PET-MAD-S 1.6 (machine-learned potential) predicts that the CaCuP(11-20) surface (P63/mmc) (4.0 Å slab) has a surface energy σ of 1.18 J m⁻².
PBEsol+D3(BJ) gives a two-dimensional crystal of monoclinic InSe (3 layers thick) a VBM depth below vacuum of 5.42 eV.
MACE-MPA-0 (machine-learned potential) predicts that a neutral Mg-on-Zn antisite (site 1 of 6) in MgZn3O4 (P3m1) (48-atom cell, from the pure elements) has a formation enthalpy of -2.41 eV.
DFT (PBE) gives the CuInO2(11-20) surface (P3m1) (3.4 Å slab) an electron affinity χ of 4.27 eV.
EAM (force field) gives the (11-20) surface of PtAu (R-3m) (5.6 Å film) a surface energy σ of 0.88 J m⁻².
PBE+D3 gives the ZnAl2(001) surface (Immm) (4.2 Å slab) a N(E) within ~0.2 eV of EF of 0.446 states/eV per atom.
DFT (PBE) predicts that P substituting for S (site 2 of 3) in alpha-Al2S3 (P61) (1 in 18) has a total spin moment per cell of 1 Bohr magnetons and a highest spin magnetic moment among all atomic sites of 0.314 Bohr magnetons.
DFT (PBEsol) gives Pd5PtGe3 (Amm2) a N(E) within ~0.2 eV of EF of 0.238 states/eV per atom.
DFT (PBEsol) predicts that a two-dimensional crystal of ordered Hf0.5Zr0.5SnN2Cl2 has a mean nearest-neighbour (NN) spacing of 2.296 angstrom, a thickness t measured between outermost atomic centres of 6.408 angstrom, an a-axis lattice constant of 3.480 angstrom, a cell parameter along the b axis of 6.328 angstrom, an avg. distance from Zr to its 4 NNs of 2.162 angstrom and an avg. distance from Hf to its 4 NNs of 2.156 angstrom.
DFT (PBE) predicts that TiTaSi4 (F222) has a N(E) within ~0.2 eV of EF of 0.264 states/eV per atom.
DFT (PBEsol) predicts that the ordered Ga0.6Al0.4Sb(11-20) surface (R3m) (6.5 Å slab) has a surface energy σ of 0.60 J m⁻².
DFT (PBEsol) gives the SrAl2Si2(11-20) surface (P-3m1) (6.3 Å slab) a surface energy σ of 0.95 J m⁻².